DFT results

HISS gives a Sn–vacancy defect pair (Sn_Ga–v_Ga) in monoclinic IGZO (space group P2/m, no. 10) (ordered cation arrangement, net magnetization 1 μB (q = +1), 2 μB (q = 0), local-minimum rather than ground-state structure for q = +1) (remark: may be a broken-symmetry spin state; one charge is never the lowest (negative U); the spin is unsure; such values missed their lab check) a PL FWHM (0 K, electron capture, initial charge +1) of 0.51 eV.
DD-r²SCAN predicts that Al on Hf's site next to a vacancy of O in monoclinic HfO2 (space group P21/c) (on the O site with 3 Hf neighbours at a mean 2.08 Å, net spin 0 μB at charge +1 and 1 μB at charge 0) (remark: the host also self-traps holes; such values missed their lab check) has an emission FWHM at 0 K for hole capture in charge state 0 of 0.51 eV.
r2SCAN gives F incorporated on the C sublattice in zinc-blende silicon carbide (spin-polarized, total moment 0 μB at charge state +3 and 1 μB at charge state +2) (remark: such values missed their lab check) a PL FWHM (0 K, electron capture, initial charge +3) of 0.27 eV and an emission FWHM at 0 K for hole capture in charge state +2 of 0.29 eV.
HSE06 gives a C–vacancy defect pair (C_Si–v_O) in low quartz (silica) (spin-polarized, total moment 1 μB at charge state -1 and 0 μB at charge state -2) (remark: it has rearranged away from the named sites; such values missed their lab check) an emission FWHM at 0 K for hole capture in charge state -2 of 0.63 eV.
HISS predicts that a C–N defect pair (C_i–N_i) in diamond cubic silicon (spin-polarized, total moment 1 μB at charge state 0 and 0 μB at charge state -1) (remark: such values missed their lab check) has an emission FWHM at 0 K for hole capture in charge state -1 of 0.17 eV.
r2SCAN predicts that vanadium incorporated on the Ge sublattice in rutile germania (space group P42/mnm, no. 136) (spin-polarized, total moment 0 μB at charge state +1 and 1 μB at charge state 0) (remark: such values missed their lab check) has a PL FWHM (0 K, electron capture, initial charge +1) of 0.56 eV.
HSE06 predicts that Os incorporated on the Al sublattice in wurtzite aluminum nitride (spin-polarized, total moment 1 μB at charge state +2 and 0 μB at charge state +1) (remark: such values missed their lab check) has a PL FWHM (0 K, electron capture, initial charge +2) of 0.48 eV.
HSE06 predicts that Cl on C's site in C (space group Fd-3m) (net spin 1 μB at charge +2 and 2 μB at charge +1) (remark: the spin is unsure; such values missed their lab check) has an emission FWHM at 0 K for hole capture in charge state +1 of 0.31 eV.
DD-r²SCAN predicts that F incorporated on the O sublattice in hexagonal lanthana (space group P-3m1, no. 164) (on O bonded to 6 La at 2.73 Å on average, magnetization 1 μB per cell at charge 0 and 0 μB per cell at charge -1, not the lowest-energy form at charge -1) (remark: the host also self-traps holes; such values missed their lab check) has an emission FWHM at 0 K for hole capture in charge state -1 of 0.42 eV.